Calculated properties

Cd1 Ni2 Pb1 (P$\bar{6}$m2); r²SCAN (remark: doubtful: it includes the strain energy of another functional's geometry); energy of formation: 0.03 eV/atom
S4 Sn1 V1 (P2/m), two-dimensional (2D) nanosheet, 1-layer slab; r²SCAN (remark: doubtful: it includes the strain energy of another functional's geometry); energy of formation: -0.66 eV/atom